Calculated properties

thermal ALD of CuAl2 on Al-terminated θ-CuAl2(001) from Cu(hfac)(cod), then Al(CH3CH(CH2)CH3)3, doses: 10 Pa for 2 s then 100 Pa for 10 s, with 5 s purges, cod: 1,5-cyclooctadiene, hfac: hexafluoroacetylacetonate; a mean-field microkinetic model on optB88-vdW//rev-vdW-DF2 (worse than guessing on published processes) (remark: this model missed its lab check; the precursor already loosens a ligand as it lands; the model has no sink for the precursor's carbon, so any that stays limits growth; saturation is unsure, as dense layers rebuild the surface; no growth of CuAl2, with solid Al2O3 favoured; that may be false, as this functional puts deposition too far uphill; the co-reactant alone keeps depositing its own metal); net number of Al atoms deposited per unit area per cycle at 100 °C 0.00 atoms/nm²; net number of Cu atoms deposited per unit area per cycle at 100 °C 0.00 atoms/nm²
thermal ALD of RuAl on Al/Ru-terminated RuAl(110) from Ru(C6H6)(chd), then Al(CH3)3, doses: 10 Pa for 2 s then 100 Pa for 10 s, with 5 s purges, chd: 1,3-cyclohexadiene; a mean-field microkinetic model on optB88-vdW//rev-vdW-DF2 (worse than guessing on published processes) (remark: this model missed its lab check; the model has no sink for the precursor's carbon, so any that stays limits growth; no growth of RuAl, with solid C favoured; that may be false, as this functional puts deposition too far uphill); net number of Al atoms deposited per unit area per cycle at 400 °C 0.00 atoms/nm²; net number of Ru atoms deposited per unit area per cycle at 400 °C 0.00 atoms/nm²
thermal ALD of CuAl on Al/Cu-terminated η2-CuAl(001) (axes b < c < a) from [Cu(iPr-amd)]2, then AlI3, then H2, doses: 10 Pa for 2 s then 100 Pa for 10 s then 100 Pa for 10 s, with 5 s purges, iPr-amd: N,N'-diisopropylacetamidinate; a mean-field microkinetic model on r²SCAN+rVV10//rev-vdW-DF2 (worse than guessing on published processes) (remark: this model missed its lab check; growth from the precursor alone may be false; the precursor already loosens a ligand as it lands; the model has no sink for the precursor's carbon, so any that stays limits growth; no growth of CuAl, with solid C favoured; that may be false, as this functional puts deposition too far uphill; not yet steady); net number of Al atoms deposited per unit area per cycle at 300 °C -0.010 atoms/nm²; net number of Cu atoms deposited per unit area per cycle at 300 °C -0.0066 atoms/nm²; net number of Al atoms deposited per unit area per cycle at 400 °C 0.022 atoms/nm²; net number of Cu atoms deposited per unit area per cycle at 400 °C 0.083 atoms/nm²
thermal Ni$_{2}$Al$_{3}$ ALD on Al-terminated Ni$_{2}$Al$_{3}$(10$\bar{1}$1) with the nickel amidinate Ni(iPr-amd)2 as precursor and AlH(CH$_{3}$)$_{2}$ as the subsequent co-reactant, doses: 10 Pa for 2 s then 100 Pa for 10 s, with 5 s purges, iPr-amd: N,N'-diisopropylacetamidinate; a mean-field microkinetic model on rev-vdW-DF2 (worse than guessing on published processes) (remark: this model missed its lab check; the precursor already loosens a ligand as it lands; the model has no sink for the precursor's carbon, so any that stays limits growth; the cycles deposit an excess of the co-reactant's metal, with solid AlN favoured; the co-reactant alone keeps depositing its own metal; not yet steady); net number of Al atoms deposited per unit area per cycle at 200 °C 44000 atoms/nm²; net number of Ni atoms deposited per unit area per cycle at 200 °C 0.00 atoms/nm²
thermal ALD of NiAl on Al-terminated NiAl(100) from NiCp(NO), then Al(CH3)3, then H2, doses: 10 Pa for 2 s then 100 Pa for 10 s then 100 Pa for 10 s, with 5 s purges; a mean-field microkinetic model on r²SCAN+rVV10//rev-vdW-DF2 (worse than guessing on published processes) (remark: this model missed its lab check; growth from the precursor alone may be false; the precursor already loosens a ligand as it lands; the model has no sink for the precursor's carbon, so any that stays limits growth; saturation is unsure, as dense layers rebuild the surface; the cycles deposit an excess of the co-reactant's metal, with solid AlN favoured; the co-reactant alone keeps depositing its own metal); net number of Al atoms deposited per unit area per cycle at 400 °C 8.2 atoms/nm²; net number of Ni atoms deposited per unit area per cycle at 400 °C 0.012 atoms/nm²